1. Zr2Rh (I4/mcm), (110) surface, ending in half a plane of Zr over Zr: r2SCAN mean in-plane tensile surface stress 1.1 N/m
2. orthorhombic ZnCaSrSbAs(100) (No. 36), ZnCaSrSbAs-terminated, with ZnCaSrSbAs beneath: r2SCAN+rVV10 mean in-plane tensile surface stress 0.5 N/m
3. orthorhombic Al2La2Ge(010) (No. 63), La-terminated, with Ge beneath: r2SCAN mean in-plane tensile surface stress 1.1 N/m
4. cubic rhodium monohydride(110) (No. 225), terminated by a half layer of RhH, with RhH beneath: r2SCAN mean in-plane tensile surface stress 2.1 N/m